DFT results

## p(2×2) asymmetric-dimer phase of clean Si$_{0.5}$Ge$_{0.5}$(100), Cl atom (in CH3AlCl; bonded to Al, and to Si of the surface) of reacted AlMe2Cl (split into CH3AlCl (on Ge and Si) and CH3 (on Si)), θ = 0.82 nm⁻²
PBEsol ΔSCF on r2SCAN+rVV10 geometries results
remark: its lab check passed, but had no case like this; one random arrangement of the alloy; other products may be lower
BE(Cl 2p3/2) relative to E$_{vac}$ of the surface prior to adsorption (single-line experimental calibration): 204.81 eV